Nb5Ni4As4 in I4/m | r²SCAN | real part ε1 of the complex permittivity for 633 nm light 4.5 | absorptive part ε2 of the complex permittivity for 633 nm light 22